Task: estimate the rev-vdW-DF2 result for the reaction Cu(hfac)(cod)* → Cu(cyclo[CH2CH2CHCHCH2CHCHCH])(hfac)* + H* on Al-terminated θ-CuAl2(001) precovered with 13.7 H per nm² (1.83 nm² cell, cod: 1,5-cyclooctadiene, hfac: hexafluoroacetylacetonate) (remark: this method missed its lab check on clean surfaces' barriers; the surface itself rearranges; the layer rearranges into a higher form than its reference, and a lower one may exist; may include a further rebuilding of the surface; it binds differently on the clean surface).
Answer: energy of the transition state less that on the clean surface, both relative to the gas 0.69 eV

Q: What does optB88-vdW//rev-vdW-DF2 give for the reaction MoO2(acac)2* → MoO2(CH3C(O)CHC(CH2)O)(acac)* + H* on Mo(321) precovered with 1.2 acac per nm² (1.67 nm² cell, acac: acetylacetonate) (remark: the same calculation in rev-vdW-DF2 missed its lab check on clean surfaces' barriers; the clean surface was searched harder than the layer; it binds differently on the clean surface)?
A: The energy of the transition state less that on the clean surface, both relative to the gas is 0.79 eV.

Task: estimate the optB88-vdW//rev-vdW-DF2 result for the AlCl3* → AlCl2* + Cl* step on Al/Ni-terminated NiAl(110) carrying 1.2 preadsorbed 1,4-diisopropyl-1,4-diazabutadiene (iPr-dad) ligands per nm² (1.64 nm² cell, iPr-dad: 1,4-diisopropyl-1,4-diazabutadiene) (remark: the same calculation in rev-vdW-DF2 missed its lab check on clean surfaces' barriers; the clean surface's cell may differ in width).
Answer: energy of the transition state less that on the clean surface, both relative to the gas -0.55 eV

Q: What does rev-vdW-DF2 give for the elementary step SiH3N(CH3)2* → SiH2N(CH3)2* + H* on the Si termination of TaSi2(10-12) at 7.9 nm⁻² Cl precoverage (simulation cell of 1.53 nm² in the surface plane) (remark: this method missed its lab check on clean surfaces' barriers; the layer has a lower arrangement that the search missed; the surface itself rearranges; the layer rearranges into a higher form than its reference, and a lower one may exist; may include a further rebuilding of the surface)?
A: The energy of the transition state less that on the clean surface, both relative to the gas is 1.01 eV.

Task: estimate the rev-vdW-DF2 result for SiH2I2(a) → SiHI2(a) + H(a) on Si-terminated t-MoSi2(112) predosed to a coverage of 6.5 Br atoms/nm² (simulation cell of 1.24 nm² in the surface plane) (remark: this method missed its lab check on clean surfaces' barriers; the layer has a lower arrangement that the search missed; the surface itself rearranges; the layer rearranges into a higher form than its reference, and a lower one may exist; it binds differently on the clean surface).
Answer: energy of the transition state less that on the clean surface, both relative to the gas 1.50 eV

Task: estimate the RPBE//rev-vdW-DF2 result for the reaction Ti(CH3)Cl3* → Ti(CH3)Cl2* + Cl* on Si-terminated C54-TiSi2(111) precovered with 17.6 Ti per nm² (1.36 nm² cell) (remark: the program warned about an electronic state; the clean surface's value is doubtful).
Answer: energy of the transition state less that on the clean surface, both relative to the gas -4.57 eV

Task: estimate the RPBE//rev-vdW-DF2 result for bond scission in Ru(CH2CHCHCH2)(CO)3* to give Ru(CO)3* and CH2CHCHCH2* on Ru(0001) with a pre-existing CO adlayer of density 7.5 nm⁻² (simulation cell of 1.59 nm² in the surface plane) (remark: the saddle has no imaginary mode on a rigid slab; it binds differently on the clean surface).
Answer: energy of the transition state less that on the clean surface, both relative to the gas 3.94 eV

Task: estimate the RPBE//rev-vdW-DF2 result for the reaction Ni(tmeda)Cl2* → Ni(CH3N(CH2)CH2CH2N(CH3)CH3)Cl2* + H* on Ni/Si-terminated NiSi(111) precovered with 2.6 H per nm² (1.54 nm² cell, tmeda: tetramethylethylenediamine) (remark: only an estimate, as no saddle converged; may be bound too weakly, as this method favours another spin; it binds differently on the clean surface).
Answer: energy of the transition state less that on the clean surface, both relative to the gas 0.94 eV

Q: What does optB88-vdW//rev-vdW-DF2 give for the (CH3)3CNH2* → CH3C(CH2)(CH3)NH2* + H* step on an Ir(111) slab with 2.5 Me-amd per nm² already adsorbed (1.61 nm² cell, Me-amd: N,N'-dimethylacetamidinate) (remark: the same calculation in rev-vdW-DF2 missed its lab check on clean surfaces' barriers; the clean surface's cell may differ in width)?
A: The energy of the transition state less that on the clean surface, both relative to the gas is 0.61 eV.

Task: estimate the RPBE//rev-vdW-DF2 result for SiH3CH3* → SiH2CH3* + H* on Ru/Si-terminated CsCl-type RuSi(110) with 13.4 O/nm² preadsorbed (simulation cell of 0.97 nm² in the surface plane) (remark: the layer has a lower arrangement that the search missed; the surface itself rearranges; counts from the reactant's rearranged layer; the top may be too high, as its layer is in a higher form than the reactant's; may include a further rebuilding of the surface; the barrier may be too low, as DFT didn't follow the whole path; it binds differently on the clean surface).
Answer: energy of the transition state less that on the clean surface, both relative to the gas 2.63 eV

Q: What does RPBE//rev-vdW-DF2 give for SiH3CH3* dissociating into CH3* and SiH3* on Si-terminated RhSi (MnP type) (011) (indexed with b < a < c) precovered with 12.6 Si per square nanometre (simulation cell of 1.58 nm² in the surface plane) (remark: the search may have missed a lower arrangement of the layer; it binds differently on the clean surface)?
A: The energy of the transition state less that on the clean surface, both relative to the gas is -0.18 eV.

Q: What does rev-vdW-DF2 give for SiH3Cl(a) → SiH2Cl(a) + H(a) on Si-terminated t-WSi2(112) predosed to a coverage of 8.0 Cl atoms/nm² (simulation cell of 1.24 nm² in the surface plane) (remark: this method missed its lab check on clean surfaces' barriers; the layer has a lower arrangement that the search missed; the surface itself rearranges; the layer rearranges into a higher form than its reference, and a lower one may exist; may include a further rebuilding of the surface; the clean surface's value is doubtful; it binds differently on the clean surface)?
A: The energy of the transition state less that on the clean surface, both relative to the gas is 1.12 eV.

Q: What does r²SCAN+rVV10//rev-vdW-DF2 give for the reaction SiH3N(CH3)2* → N(CH3)2* + SiH3* on Si-terminated PtSi(011) (axes b < a < c) precovered with 3.8 CH2CHCH2 per nm² (simulation cell of 1.58 nm² in the surface plane) (remark: the same calculation in rev-vdW-DF2 missed its lab check on clean surfaces' barriers; it binds differently on the clean surface)?
A: The energy of the transition state less that on the clean surface, both relative to the gas is 0.94 eV.

Task: estimate the r²SCAN+rVV10//rev-vdW-DF2 result for IrCl(CO)3* dissociation to IrCl(CO)2* + CO* on Ir-precovered IrAl(110) (Al/Ir termination, 15.6 Ir adatoms nm⁻²) (simulation cell of 1.02 nm² in the surface plane) (remark: the same calculation in rev-vdW-DF2 missed its lab check on clean surfaces' barriers; the barrier may be far too high, as the path may not begin at the reactant's lowest pose; the clean surface's value is doubtful).
Answer: energy of the transition state less that on the clean surface, both relative to the gas -0.54 eV

Task: estimate the rev-vdW-DF2 result for the reaction SiH2I2* → SiHI2* + H* on Co/Si-terminated CoSi(100) precovered with 3.4 CH2CHCH2 per nm² (1.17 nm² cell) (remark: this method missed its lab check on clean surfaces' barriers; the layer rearranges into a higher form than its reference, and a lower one may exist; the clean surface's value is doubtful).
Answer: energy of the transition state less that on the clean surface, both relative to the gas 0.41 eV

Q: What does r²SCAN+rVV10//rev-vdW-DF2 give for Al(CH3)2Cl* ⟶ Al(CH3)Cl* + CH3* on Al/Sc-terminated Al3Sc(111) with an Br areal density of 7.7 atoms per nm² (simulation cell of 1.16 nm² in the surface plane) (remark: the same calculation in rev-vdW-DF2 missed its lab check on clean surfaces' barriers; it binds differently on the clean surface)?
A: The energy of the transition state less that on the clean surface, both relative to the gas is 2.29 eV.

Q: What does optB88-vdW//rev-vdW-DF2 give for the reaction Rh(CH2CHCH2)(CO)2* → Rh(CO)2* + CH2CHCH2* on Rh(211) precovered with 7.5 NH per nm² (1.07 nm² cell) (remark: the same calculation in rev-vdW-DF2 missed its lab check on clean surfaces' barriers; the layer rearranges into a higher form than its reference, and a lower one may exist; the clean surface's value is doubtful)?
A: The energy of the transition state less that on the clean surface, both relative to the gas is 2.47 eV.

Task: estimate the optB88-vdW//rev-vdW-DF2 result for the surface reaction SiH3CH3(a) → CH3(a) + SiH3(a) on Si-terminated Mo3Si(110) with F preadsorbed at 17.7 atoms nm⁻² (simulation cell of 1.35 nm² in the surface plane) (remark: the same calculation in rev-vdW-DF2 missed its lab check on clean surfaces' barriers; the surface itself rearranges; the layer rearranges into a higher form than its reference, and a lower one may exist; only an estimate, as no saddle converged; it binds differently on the clean surface).
Answer: energy of the transition state less that on the clean surface, both relative to the gas 3.86 eV

Q: What does optB88-vdW//rev-vdW-DF2 give for the SiH2I2* → SiHI2* + H* elementary reaction on Si-terminated IrSi ((011) facet, axes b < a < c) with an Ir precoverage of 19.1 per nm² (simulation cell of 1.57 nm² in the surface plane) (remark: the same calculation in rev-vdW-DF2 missed its lab check on clean surfaces' barriers; the saddle has no imaginary mode on a rigid slab; the surface itself rearranges; the clean surface's value is doubtful)?
A: The energy of the transition state less that on the clean surface, both relative to the gas is -0.61 eV.

Task: estimate the RPBE//rev-vdW-DF2 result for the reaction SiH3CH3* → CH3* + SiH3* on Si-terminated NbSi2(10-12) precovered with 7.8 CH3 per nm² (1.53 nm² cell) (remark: the barrier may be far too high, as the path may not begin at the reactant's lowest pose; the surface itself rearranges; the layer rearranges into a higher form than its reference, and a lower one may exist; may include a further rebuilding of the surface; the clean surface was searched harder than the layer; only an estimate, as no saddle converged; it binds differently on the clean surface).
Answer: energy of the transition state less that on the clean surface, both relative to the gas 1.29 eV

Q: What does RPBE//rev-vdW-DF2 give for the reaction TiCpCl3* → TiCpCl2* + Cl* on Al-terminated γ-TiAl(110) precovered with 17.5 Al per nm² (1.37 nm² cell) (remark: it binds differently on the clean surface; the clean surface's value is doubtful)?
A: The energy of the transition state less that on the clean surface, both relative to the gas is 0.02 eV.

Task: estimate the r²SCAN+rVV10//rev-vdW-DF2 result for the reaction SiH3Cl* → SiH2Cl* + H* on Si-terminated CoSi2(111) precovered with 1.3 iPr-amd per nm² (1.49 nm² cell, iPr-amd: N,N'-diisopropylacetamidinate) (remark: the same calculation in rev-vdW-DF2 missed its lab check on clean surfaces' barriers; the clean surface's cell may differ in width; DFT didn't follow the whole path; the clean surface's value is doubtful; it binds differently on the clean surface).
Answer: energy of the transition state less that on the clean surface, both relative to the gas 0.04 eV